LaIrIn<sub>3</sub> in I4mm, no. 107 by N12 → formation energy per atom -0.39 eV per atom
ordered SrZn<sub>0.5</sub>Cd<sub>0.5</sub>C<sub>2</sub>N<sub>4</sub> in Amm2, no. 38 by WC (remark: doubtful: it includes the strain energy of another functional's geometry) → formation energy per atom -0.44 eV per atom
Ca<sub>3</sub>FeCu<sub>2</sub>O<sub>6</sub> in C2/m, no. 12 by DFT (PBEsol) → formation energy per atom -1.95 eV per atom
IrSbS in Pca2<sub>1</sub>, no. 29 by PET-OMAD-S (machine-learned potential) → formation energy per atom -0.53 eV per atom
AgHg<sub>2</sub>InTeSe<sub>3</sub> in Cm, no. 8 by DFT-LDA (remark: doubtful: it includes the strain energy of another functional's geometry) → formation energy per atom -0.24 eV per atom
MgHfO<sub>3</sub> in R3c, no. 161 by N12 → formation energy per atom -3.17 eV per atom
CrSi2-type TaGe<sub>2</sub> by DFT (PBEsol) → formation energy per atom -0.32 eV per atom
CuBiW2O8 in P1 by hybrid DFT (HSE06) → formation energy per atom -1.72 eV per atom
Tl<sub>2</sub>ZrBr<sub>6</sub> in R-3, no. 148 by r2SCAN+rVV10 → formation energy per atom -1.57 eV per atom
In<sub>3</sub>Al<sub>4</sub>Sb<sub>7</sub> in R3m, no. 160 by vdW-DF-C09 (remark: doubtful: it includes the strain energy of another functional's geometry) → formation energy per atom -0.09 eV per atom
B2AlInPAs3 in Cm by SevenNet-0 (machine-learned potential) → formation energy per atom 0.05 eV per atom
In<sub>2</sub>Bi<sub>2</sub>Se<sub>5</sub> in P-3m1, no. 164 by r2SCAN+D3(BJ) → formation energy per atom -0.49 eV per atom
AuGaS2 in R-3m by DFT (PBEsol) → formation energy per atom -0.41 eV per atom
Hf<sub>2</sub>WGa<sub>3</sub> in R-3m, no. 166 by DFT (PBEsol) → formation energy per atom -0.36 eV per atom
La4YLiS8 in I-4 by hybrid DFT (HSE06) → formation energy per atom -2.28 eV per atom
Rb<sub>2</sub>AsOF<sub>5</sub> in I4mm, no. 107 by hybrid DFT (HSE06) → formation energy per atom -2.44 eV per atom
NbMo<sub>2</sub>Pt in P4/mmm, no. 123 by LAK → formation energy per atom -0.17 eV per atom
LaGaO<sub>3</sub> in P6<sub>3</sub>/mmc, no. 194 by SevenNet-0 (machine-learned potential) → formation energy per atom -2.64 eV per atom
Mg<sub>4</sub>VPAs<sub>6</sub> in Cm, no. 8 by r2SCAN+rVV10 (remark: doubtful: it includes the strain energy of another functional's geometry) → formation energy per atom -0.32 eV per atom
ordered ZnGe<sub>0.5</sub>Si<sub>0.5</sub>Sb<sub>0.5</sub>As<sub>1.5</sub> in P1, no. 1 by MACE-MPA-0 (machine-learned potential) → formation energy per atom -0.12 eV per atom
Zr<sub>5</sub>MoC<sub>2</sub>N<sub>4</sub> in P-6m2, no. 187 by PET-OMAD-S (machine-learned potential) → formation energy per atom -1.27 eV per atom
CdIn<sub>2</sub>SeTe<sub>3</sub> in P1, no. 1 by DFT (PBEsol) → formation energy per atom -0.37 eV per atom
YHfB<sub>4</sub> in P6/mmm, no. 191, superlattice with 2/2 periodicity by DFT (PBEsol) → formation energy per atom -0.86 eV per atom
BaMgSe<sub>2</sub> in Cmcm, no. 63 by DFT (r2SCAN) → formation energy per atom -1.91 eV per atom